Computed values

[SevenNet-l3i5 (machine-learned potential)] ordered Ga0.6Al0.4P [R3m], (11-20) slab, 5.8 Å film: E_surf = 0.83 J/m^2
[optB88-vdW] 2H-S2W [P63/mmc], sulfur-site chlorine (Cl(S)), under +3% of biaxial strain in the (0001) plane, 1 in 16 (remark: doubtful: it includes the strain energy of another functional's geometry): ΔE_sub = 1.52 eV
[WC] Pb4Se4SnTe [R3m], (11-20) slab, 4.3 Å film: ionisation energy = 4.64 eV
[PBE] ordered Hf0.25Zr0.75O2 [I-42m], neutral fluorine in an interstitial position (F(i)), 24-atom cell, from the pure elements: energy of formation = 0.67 eV
[PET-MAD-S 1.6 (machine-learned potential)] VGe2Sb [R3m] (remark: without LO-TO splitting): highest optical phonon frequency at Γ = 256 1/cm
[r2SCAN] ordered Hf0.2Zr0.8Se2 [R-3m], neutral selenium vacancy defect (Vac(Se)) (site 5 of 5), 45-atom cell: DOS near E_F (about ±0.4 eV) = 0.314 states/eV per atom
[PBE+D3(BJ)] SSeW [P-6m2], sulfur-site antimony (Sb(S)) (site 1 of 2), 1 in 12: unit-cell edge length a = 3.223 Å, unit-cell parameter c = 25.12 Å, average distance from the dopant site to its 3 nearest neighbors = 2.743 Å, per-atom volume change ΔV/V_0 = 1.365 %
[PBE] HfO6PbSrZr [R3m]: calculated density = 7.505 g cm⁻³, ⟨d_NN⟩ = 2.155 Å, unit-cell edge length a = 5.888 Å, unit-cell parameter c = 14.61 Å, avg. distance from Pb to its 3 NNs = 2.503 Å